DFT (r2SCAN) predicts that monoclinic intermetallic Sr3AgAu3 in C2/m, no. 12 has a G-modulus of 18.2 GPa, an elastic modulus of 48.3 GPa, a Poisson ratio of 0.33, a theoretical density of 8.21 g cm⁻³, an incompressibility K of 46.1 GPa and a Ranganathan–Ostoja-Starzewski anisotropy index of 0.35. DFT (r2SCAN) gives La2ScMg5 in I4/mmm a bulk resistivity times mean free path along the axis where the product is largest of 25.7 ×10⁻¹⁶ Ω m² and a transport spin polarisation of -9 %. hybrid DFT (HSE06) gives orthorhombic tungsten difluoride dioxide (WO2F2) in Pmc21, no. 26 a theoretical smallest valence-to-conduction band separation at the same k-point of 4.80 eV, a theoretical fundamental gap including spin–orbit effects of 3.76 eV and a theoretical lowest direct bandgap including spin-orbit interaction of 4.77 eV. DFT (r2SCAN) gives monoclinic Zr3BS2 in C2/m, no. 12 a color coordinate L* of 69, a CIELAB a* (+ red, − green) of 1, a b* coordinate in CIELAB colour space of 1 and a C* (CIELAB color) of 1. DFT (r2SCAN) predicts that tetragonal Sc2AgGe2 (scandium silver germanide) in P4/mbm, no. 127 has a C11 of 155 GPa, a C12 of 67.4 GPa, a C13 of 67.5 GPa, a C33 of 158 GPa, a C44 of 73.0 GPa and a C66 of 64.4 GPa. DFT (r2SCAN) predicts that CaAg5Al7 in Imm2 has a distance between the nearest silver and aluminum atoms of 2.62 Å, a nearest-neighbour Al–Al distance of 2.65 Å and a distance between the nearest calcium and aluminum atoms of 3.21 Å. r2SCAN+rVV10 gives monoclinic FeTa2S6 (iron tantalum sulfide) in Cm, no. 8 a C44 of 9.8 GPa, a C55 of 12.6 GPa, a C66 of 60.9 GPa, a C15 of -2.2 GPa, a C25 of 2.5 GPa and a C35 of -0.1 GPa. hybrid DFT (HSE06) predicts that trigonal Ac3Al2RhO9 (actinium aluminum rhodium oxide) in P-3m1, no. 164 has a theoretical band-gap energy of 3.67 eV. DFT (r2SCAN) predicts that tetragonal intermetallic TaNi14Cu in P4/mmm, no. 123 has a total spin magnetic moment with spin-orbit coupling of 7.12 μB per formula unit. r2SCAN+rVV10 gives tetragonal Hf3Se2 (hafnium selenide) in I4/mmm, no. 139 a G-modulus of 51.4 GPa, an elastic modulus of 124 GPa, a Poisson ratio of 0.20, a theoretical density of 10.9 g cm⁻³, an incompressibility K of 51.9 GPa and a Ranganathan–Ostoja-Starzewski anisotropy index of 2.7. DFT (r2SCAN) gives cubic Sc3Se3S in I4132, no. 214 a bulk modulus K of 63 GPa. DFT (r2SCAN) gives monoclinic cesium sulfamate (CsNH2SO3) in P21/c, no. 14 a me* of 0.50 m₀. r2SCAN+rVV10 gives rhombohedral Ra2AsI in R-3m, no. 166 a theoretical smallest valence-to-conduction band separation at the same k-point of 1.45 eV and a theoretical fundamental gap including spin–orbit effects of 1.34 eV. DFT (r2SCAN) gives tetragonal intermetallic MgTa2Pt9 in P4/mmm, no. 123 a real dielectric function ε1(633 nm) of 19 and an imaginary permittivity ε″ at 633 nm of 34. DFT (r2SCAN) predicts that Gd2OsIrP2O2 in P-4m2 has an average net Bader charge per Gd atom of 2.05 e, an average net Bader charge per Os atom of -0.21 e, an average net Bader charge per Ir atom of -0.53 e, an average net Bader charge per P atom of -0.32 e and an average net Bader charge per O atom of -1.36 e. DFT (r2SCAN) gives orthorhombic CaAgAs (calcium silver arsenide) in Pnma, no. 62 an average net Bader charge per Ca atom of 1.41 e, an average net Bader charge per Ag atom of -0.12 e and an average net Bader charge per As atom of -1.29 e. DFT (r2SCAN) predicts that hexagonal intermetallic KNa6Au4 in P-6m2, no. 187 has a position of the reflectivity dip of 600 nm and a reflectance at the local minimum of the reflection spectrum of 30 %. hybrid DFT (HSE06) predicts that triclinic Na3Li3Ti2F12 (sodium lithium titanium fluoride) in P-1, no. 2 has a theoretical band-gap energy of 3.34 eV. DFT (r2SCAN) predicts that orthorhombic intermetallic CuZnAl in Imm2, no. 44 has a N_3d(EF) of Cu in states/(eV·Cu atom) of 0.067, a N_3d(EF) of Zn in states/(eV·Zn atom) of 0.010 and a N_3p(EF) of Al in states/(eV·Al atom) of 0.24. DFT (r2SCAN) gives CoNi2Pd6 in Fmmm a saturation magnetization of 0.57 T and a spin polarization P at the Fermi energy of -71 %. DFT (r2SCAN) predicts that tetragonal Co2NiGe (cobalt nickel germanide) in I4/mmm, no. 139 has an unscreened Drude plasma frequency ħω_p of 6.08 eV, a smallest principal Drude plasma energy ħω_p of 5.96 eV, an energy of the lowest plasmon mode of 18.68 eV, a Q_LSP (−ε′/ε″) at 633 nm of 0.18, a solar energy absorption of an opaque layer of 36 % and a T_vis of a 10 nm film of 23 %. DFT (r2SCAN) predicts that Li4HoEr3S8 in R-3m has a me* of 0.49 m₀. DFT (r2SCAN) gives orthorhombic intermetallic Mg2Pt3Ga5 in Cmc21, no. 36 a mean atomic volume of 16.9 Å³ per atom. DFT (r2SCAN) gives tetragonal intermetallic Mg5AuIn in P4/mmm, no. 123 a G-modulus of 31.1 GPa, an elastic modulus of 78.0 GPa, a Poisson ratio of 0.25, a theoretical density of 4.75 g cm⁻³, an incompressibility K of 52.9 GPa and a Ranganathan–Ostoja-Starzewski anisotropy index of 0.84.